First-principles data

Within SevenNet-0 (machine-learned potential), cubic W3Hg (Pm-3n, cubic) is found to have an E_f of 0.6 eV per atom. monoclinic LaCN2Br (P21/m, monoclinic) was studied in PET-OMAD-S (machine-learned potential), where its E_f equals -1.0 eV per atom. Within HSE, triclinic CsGeTeS2 (P1, triclinic) is found to have an E_f of -0.6 eV per atom. cubic AgIn2 (Fm-3m, cubic) was studied in BEEF-vdW, where its E_f equals 0.0 eV per atom. Within r²SCAN, tetragonal KIn2TaSe4 (I-42m, tetragonal) is found to have an E_f of -0.8 eV per atom. YInS3 (Pnma) was studied in r2SCAN+SOC, where its E_f equals -1.6 eV per atom. cubic strontium hexafluorotitanate (Fm-3m, cubic) was studied in HSE, where its E_f equals -3.8 eV per atom. trigonal Cs2KAt3 (P-3m1, trigonal) was studied in TM, where its E_f equals -1.5 eV per atom.